Task: estimate the transition-state theory on rev-vdW-DF2//r2SCAN+rVV10 result for the reaction O-H* + HfCl4 → O-HfCl3* + HCl (first ligand exchange) on hydroxylated m-HfO2(-111) with 2.3 terminal and 2.3 bridging OH groups per nm² (slab model with a 1.31 nm² lateral cell) (remark: r2SCAN+rVV10 missed its lab check on barriers; other bonds change too).
Answer: log10 of the rate constant in s⁻¹ from the adsorbed state at 100 °C 0.2, log10 of the rate constant in s⁻¹ from the adsorbed state at 200 °C 2.9, log10 of the rate constant in s⁻¹ from the adsorbed state at 300 °C 4.6 and log10 of the rate constant in s⁻¹ from the adsorbed state at 400 °C 5.8

Task: estimate the HSE06 result for Ga_Al-La_Al in α-aluminum oxide (charge -1, spin 1/2, about C1 symmetry, nucleus: O with 3 Al at 1.81 to 1.92 Å and 1 Ga at 1.98 Å, 1.98 Å from the atom with the most spin) (remark: this charge is never the stable one).
Answer: atomic p spin population ρp (PAW sphere) 0.079 electrons

Task: estimate the LAK on r2SCAN geometries result for a Zn atom (bonded to 4 O and 1 H; to 5 O without the defect; 1.87 Å from the defect) at an O vacancy holding one H (charge -1; as H on metal; the missing O was bonded to 2 Ga and 2 Zn; nearest metals Zn at 1.8 Å, Zn at 2.2 Å, Ga at 2.7 Å, Ga at 3.1 Å and Ga at 3.4 Å) in amorphous oxide with a metal composition of In:Ga:Zn = 1:3:6 (remark: such values missed their lab check; a learned potential made the glass; it may ionize in a larger cell; metals trap two of the electrons, and in HSE06 such forms are almost never as stable as charge +1; the sign means little, as η is near 1).
Answer: ⁶⁷Zn C_Q -14.6 MHz

Q: What does r²SCAN give for an O atom (bonded to 2 In and 1 Ga; 2.53 Å from the defect) at an O vacancy holding one H (charge +1; as H on metal; the missing O was bonded to 1 In, 2 Ga and 1 Zn; nearest metals Ga at 1.8 Å, Zn at 1.8 Å, In at 2.2 Å, Ga at 2.9 Å and In at 3.7 Å) in amorphous oxide with a metal composition of In:Ga:Zn = 2:1:1 (remark: such values missed their lab check; a learned potential made the glass; the sign means little, as η is near 1)?
A: The oxygen-17 quadrupolar coupling C_Q is -4.61 MHz and the quadrupolar asymmetry is 0.97.

Q: What does detailed balance with unit sticking on rev-vdW-DF2 give for SiHI3 adsorbed on the Co/Si-terminated CoSi2(110) surface (remark: this method missed its lab check on binding energies; some starts fell apart, so it may be short-lived)?
A: The desorption rate constant at 200 °C, log10(k/s⁻¹) is 6.4, the desorption rate constant at 300 °C, log10(k/s⁻¹) is 8.3 and the desorption rate constant at 400 °C, log10(k/s⁻¹) is 9.5.

Q: What does r2SCAN ΔSCF on r2SCAN+rVV10 geometries give for an N atom (bonded to 2 C and Sn, and to Si of the surface) of intact adsorbed Sn(NMe2)4 on F-terminated α-cristobalite SiO2(101) (4.9 F/nm²) (adsorbate coverage of 0.61 per nm²) (remark: its lab check passed, but had no case like this)?
A: The N 1s binding energy (referenced to the vacuum level of the adsorbate-free surface, calibrated to one measured line) is 405.37 eV.

Q: What does r2SCAN on r2SCAN+rVV10 geometries give for a C atom (bonded to 2 H and 2 C; one of 2 alike) of intact adsorbed BuOH on hydroxylated monoclinic ZrO2(-111) surface (4.5 bridging OH/nm²) (adsorbate coverage of 0.75 per nm²) (remark: a bond of the surface opens)?
A: The Q_Bader of C (ground state) is 0.07 e, the final-state Bader charge of C, including the core-hole charge is -1.05 e and the increase in the adsorbate's Bader electron population with the core hole (an overestimate of the charge transfer) is 0.11.

Task: estimate the rev-vdW-DF2 result for the reaction Ir(cyclo[CCH2CH2CHCHCH2CH2CH])* → Ir* + cyclo[CCH2CH2CHCHCH2CH2CH]* on Ir(100) (remark: a much lower path may exist; an earlier saddle may be higher; further bonds break past the saddle).
Answer: length of the breaking Ir-C bond in the transition state 2.31 Å, magnitude of the TS imaginary frequency with the slab atoms held fixed 714 1/cm, total net Bader charge of the adsorbed species in the TS geometry -0.45 e and zero-point energy correction to the forward activation energy -0.17 eV

Q: What does RPBE ΔSCF on r2SCAN+rVV10 geometries give for a C atom (bonded to 3 H and O; one of 4 alike) of intact adsorbed Ti(OMe)4 on bare Rh(111) (coverage 1.01 per nm²) (remark: not checked against measurements)?
A: The core-level C 1s binding-energy shift (relative to C bonded to 3 H and O in gaseous Ti(OMe)4, after adding the adsorbate-free surface's work function) is -1.43 eV.

Q: What does RPBE on r2SCAN geometries give for vacancy-mediated migration of Co in OsAl [Pm-3m, cubic] (at an Os lattice site with a paired Os vacancy, rich limits bounded by the pure elements or by spontaneously forming vacancies, no competing compounds included) (remark: the same calculation in r2SCAN missed its lab check; an upper bound; diffusion in real samples may be far faster)?
A: The activation energy of diffusion with equilibrium vacancies, Os-rich is 3.93 eV and the activation energy of diffusion with equilibrium vacancies, Al-rich is 3.21 eV.

Q: What does LDA give for Dy-substituted wurtzite AlN (25% cation-site substitution) (σ = 0, Al36Dy12N48 SQS (one configuration), homogeneous P reversal, wurtzite → h-BN-like → inverted wurtzite) (remark: the same calculation in r2SCAN+rVV10 missed its lab check; real films switch at far lower fields)?
A: The intrinsic Ec from the steepest slope of the path (forward) is 24.2 MV/cm and the Ec (intrinsic, max. path slope, backward) is 22.3 MV/cm.

Task: estimate the r2SCAN on HSE06 geometries result for Zn_Al in 2H-aluminum nitride (charge +1, spin 1, about Cs symmetry, nucleus: N with 4 Al at 1.88 to 1.91 Å, 2.98 Å from the atom with the most spin, mean of 3 alike) (remark: in a test radical the isotropic part was over 25% off the all-electron value).
Answer: ¹⁴N isotropic hyperfine coupling constant 1.52 MHz and ¹⁴N anisotropic hyperfine constant b (A∥ = a + 2b) 1.42 MHz

Q: What does ωB97X-D3(BJ) give for gaseous WBr4Cl?
A: The dipole moment is 0.70 D.

Q: What does rev-vdW-DF2 give for the reaction Al(CH3)3* → Al(CH3)2* + CH3* on Al/Rh-terminated RhAl(110) precovered with 3.0 PF3 per nm² (1.01 nm² cell) (remark: this method missed its lab check on clean surfaces' barriers)?
A: The Ea of the reverse step, with the products adsorbed apart as the reference is 0.48 eV and the apparent activation barrier, referenced to the gas-phase reactant is -1.18 eV.

Task: estimate the HSE06 on r2SCAN geometries result for a Zn atom (bonded to 4 O; 3.75 Å from the defect) at an O vacancy (charge +2; the missing O was bonded to 4 Zn; nearest metals Zn at 2.2 Å, Zn at 2.2 Å, Zn at 2.3 Å, Zn at 2.6 Å and In at 2.9 Å) in amorphous indium zinc oxide with an atomic In:Zn ratio of 1:5 (remark: such values missed their lab check; a learned potential made the glass).
Answer: ⁶⁷Zn C_Q 18.9 MHz

Q: What does RPBE-D3(0) on r2SCAN+rVV10 geometries give for an isolated B atom on free-standing 1L h-BN with a hexagonal six-atom pore whose 6 rim atoms are each bonded to one H (remark: r2SCAN+rVV10 missed the one such barrier measured; bonds of the sheet break open; changing places with one of the sheet's atoms may be far easier; partly strain, at r2SCAN+rVV10's lattice constant)?
A: The transition-state energy for permeation relative to the free atom is -0.14 eV and the energy relative to an adatom on the pristine sheet, at the transition state for passing through is 0.42 eV.

Task: estimate the r²SCAN result for Zr segregated to the coincidence interface between Cu(111) and Ti(0001) (one solute atom per 0.66 nm², with Ti strained -0.6% and -0.6% to fit a 4:3 surface-cell match at 30° rotation) (remark: not checked against measurements; an idealized interface, with no sites tried inside the Ti; the conductor would break within itself first).
Answer: E_seg,FS (solute, bulk Cu substitutional site to Cu fracture surface, negative if bound) -0.36 eV

Q: What does HSE06 on r2SCAN+rVV10 geometries give for Ba-doped, O-deficient tetragonal Hf0.5Zr0.5O2 (P42/nmc) with Ba on 6.25% of cation sites and compensating vacancies on 3.12% of O sites (coherent with the (001) plane of the polar phase at 0% biaxial strain, in its own most stable orientation, one SQS supercell (Hf15Zr15Ba2O62)) (remark: not checked against measurements; the tetragonal cell is distorted, and is tetragonal only on average)?
A: The calculated bandgap energy (counting any defect levels) is 5.52 eV.

Q: What does PBEsol on r2SCAN geometries give for Ga_Ti in titanium diboride [P6/mmm, hexagonal] (remark: not checked against measurements; may not be converged with the cell's size)?
A: The heat of solution of gallium (references: bulk Ga and bulk Ti) is 5.51 eV.

Task: estimate the PBEsol on rescaled r2SCAN geometries result for Ar at a vacancy trap on the Co sublattice of cobalt aluminide [Pm-3m, cubic] (Ar surrounded by 8 Al and 6 Co, including the cost of creating the vacancy, relative to gas-phase Ar and pure elemental Co) (remark: not checked against measurements; run without spin, though r2SCAN would give the crystal moments).
Answer: dissolution energy neglecting zero-point vibrations 8.74 eV and energy of solution corrected for zero-point vibrations using r2SCAN frequencies 8.78 eV

Task: estimate the HSE06 result for Hf_Si-V_N in beta-silicon nitride (charge -2, spin 1/2, on the N site with 3 Si at a mean 1.74 Å, about Cs symmetry, nucleus: Si with 4 N at 1.68 to 1.76 Å, 3.06 Å from the atom with the most spin).
Answer: N↑ − N↓ in the atom's Voronoi cell 0.060 electrons, s-orbital spin population in the atom's PAW sphere 0.001 electrons, atomic p spin population ρp (PAW sphere) 0.007 electrons and Nd↑ − Nd↓ in the atom's PAW sphere 0.009 electrons

Task: estimate the PBEsol on rescaled r2SCAN geometries result for O at a vacancy trap on the N sublattice of zirconium mononitride [Fm-3m, cubic] (nearest neighbors of O: 6 Zr) (remark: not checked against measurements).
Answer: Eb of interstitial O to the vacancy (no ZPE, Eb > 0 for attraction) 4.36 eV and trapping energy of interstitial oxygen at the vacancy (positive if trapping is favourable, including r2SCAN zero-point energy) 4.42 eV

Q: What does PBE0-D3(BJ)/SMD//B3LYP-D4 give for the SiH2(OH)-SiH3 silicon model cluster with its Si-Si bond oxidized by H2O2 + F⁻ in aqueous solution (3 additional explicit water molecules, 1 M preassociated etchant, stepwise oxidation) (remark: this method missed its lab check)?
A: The free energy of the pre-reaction complex with respect to the isolated reactants at 25 °C is 7.5 kJ mol⁻¹, the relative free energy ΔG of the adduct IM1 at 25 °C (separated reactants taken as zero) is 39.9 kJ mol⁻¹, the relative Gibbs energy of TS2 (2 H transfers, 25 °C, separated reactants = 0) is 43.3 kJ mol⁻¹, the G_rel of intermediate 2 (adduct, 25 °C, reference: reactants at infinite separation) is 37.2 kJ mol⁻¹, the G_rel(TS3) referenced to separated reactants, Si-O bond making, Si-Si and O-O bond breaking plus H transfer, 25 °C is 48.6 kJ mol⁻¹ and the ΔG of the product complex vs. separated reactants (25 °C) is -500.9 kJ mol⁻¹.

Task: estimate the DD-PBE0 on HSE06 geometries result for W_Hf-V_Zr in HZO [Pc, monoclinic] (polar orthorhombic phase, Hf and Zr in alternate (001) planes, charge -3, spin 1/2, about C1 symmetry, nucleus: O with 1 W at 1.77 Å and 1 Zr at 2.20 Å, 1.77 Å from the atom with the most spin).
Answer: ¹⁷O A_iso 1.84 MHz, uniaxial hyperfine constant b of the oxygen-17 nucleus (A∥ = a + 2b) -3.09 MHz, ¹⁷O NQCC 1.32 MHz and N↑ − N↓ in the atom's Voronoi cell -0.014 electrons

Task: estimate the DD-RSH-CAM result for Ce on Ba's site in tetragonal BaTiO3 [P4mm] (remark: the perfect host is probably unstable at 0 K; not checked against measurements).
Answer: ZPL (e⁻ capture at q = +2) 2.26 eV, relaxation energy E_rel (electron capture, initial charge +2) 1.55 eV, average phonon energy ⟨ħω⟩ for electron trapping at a defect of charge +2 66 meV, Huang–Rhys factor S (lower bound, electron capture, q = +2) 23.5 and classical CC-diagram barrier to nonradiative electron trapping by a defect of charge +2 0.08 eV

Task: estimate the transition-state theory with Eckart tunneling on r2SCAN-D4//ωB97X-D3(BJ) result for the gas-phase protolysis Cu(dmap)2 + N2H4 → Cu(NH2NH)(dmap) + Hdmap (Hdmap: 1-dimethylamino-2-propanol, dmap: 1-dimethylamino-2-propoxide) (remark: the same calculation in ωB97M-V missed its lab check on rates).
Answer: log10 of the high-pressure-limit rate constant (cm³ molecule⁻¹ s⁻¹) at 100 °C -19.5, log10 of the high-pressure-limit rate constant (cm³ molecule⁻¹ s⁻¹) at 200 °C -17.9, log10 of the high-pressure-limit rate constant (cm³ molecule⁻¹ s⁻¹) at 300 °C -17.3 and log10 of the high-pressure-limit rate constant (cm³ molecule⁻¹ s⁻¹) at 400 °C -16.9

Task: estimate the r2SCAN molecular dynamics result for one impact of a neutral 25 eV H atom on adsorbate-free TiN(100) (normal incidence, on a line 1.08 Å from N at the top and 1.12 Å from Ti 0.2 Å below the top, slab at 0 K, depth measured down from the highest host atom, negative above it) (remark: one trajectory, not a mean; leaves out the loss to the electrons, which may be larger).
Answer: shortest projectile–atom distance in the 5.7 fs snapshot 1.36 Å, shortest projectile–atom distance in the 6.8 fs snapshot 0.91 Å, shortest projectile–atom distance in the 19.5 fs snapshot 1.03 Å, shortest projectile–atom distance in the 25.6 fs snapshot 0.54 Å, shortest projectile–atom distance in the 33.3 fs snapshot 0.93 Å and shortest projectile–atom distance in the 49.1 fs snapshot 1.10 Å

Q: What does harmonic transition-state theory on RPBE//rev-vdW-DF2 give for CH3CH(CH3)OH* → CH3CH(CH3)O* + H* on Mo(110) already carrying 1.8 × 10¹⁴ CH2CHCHCH2/cm² (slab area 1.12 × 10⁻¹⁴ cm² per cell) (remark: the layer has a lower arrangement that the search missed; any barrier to entering the layer is left out; may be too fast, as any rise to the separated fragments isn't counted)?
A: The base-10 logarithm of the reaction probability per incident gas molecule at 300 °C, if not blocked by the layer is -7.6.

Q: What does r²SCAN give for an O atom (bonded to 1 In and 3 Zn; 3.45 Å from the defect) at interstitial H (charge +1; as a hydroxyl; nearest metals Zn at 2.3 Å, Zn at 2.4 Å, Zn at 2.6 Å, Zn at 2.6 Å and Zn at 2.6 Å) in amorphous In-Zn oxide (In:Zn = 1:2) (remark: not checked against measurements; a learned potential made the glass; without the cell's charged background, about 0.2 eV higher per unit of positive charge; with the core hole its sign may differ)?
A: The initial-state O 1s core-level binding energy shift relative to the O average in the defect-free film is 0.31 eV and the initial-state ΔBE(O 1s) vs. the same atom without the defect is 0.12 eV.

Q: What does RPBE//rev-vdW-DF2 give for the reaction AlH(CH3)2Cl* → AlH(CH3)Cl* + CH3* on Al-terminated NiAl(100) (remark: this method puts whole depositions too far uphill; a bond is so stretched that an adsorbate may be little more than its pieces)?
A: The energy of reaction with all species adsorbed separately is -0.70 eV.

Task: estimate the r2SCAN on r2SCAN+rVV10 geometries result for a surface Ga atom (bonded to 3 O, and to F of the adsorbate; 0.1 Å below the adsorbate-free surface's top heavy atom; one of 3 alike) beside intact adsorbed MoF6 on bare (010) β-Ga2O3 (adsorbate coverage of 0.73 per nm²) (remark: the surface is metastable, as it has a lower form; partly dissociated, with a bond stretched by over 18%; at best metastable, as a reacted form is lower; a bond of the surface opens).
Answer: Q_Bader of Ga (ground state) 1.91 e, final-state Bader charge of Ga, including the core-hole charge 2.32 e and full span of initial-state Ga 2p3/2 XPS shifts within the set of like atoms (highest − lowest) 0.40 eV

Q: What does r2SCAN with half a core hole give for an O atom (neighbours Ga at 1.96 Å (which has 5 O), Zn at 2.08 Å (5 O), In at 2.15 Å (6 O), In at 2.18 Å (5 O)) in amorphous In-Ga-Zn oxide (In:Ga:Zn = 1:1:2) (defect-free, quenched sample 7, 1 eV broadening, energy scale calibrated to ZnO's measured peak) (remark: not checked against measurements; a learned potential made the glass)?
A: The X-ray absorption cross-section σ at O K-edge peak 1 of 3 is 1.06 Mb, the σ_peak (O K-edge, 2nd of 3 peaks) is 0.98 Mb and the O K-edge XAS peak height (absolute cross section, 3rd of 3 peaks) is 0.48 Mb.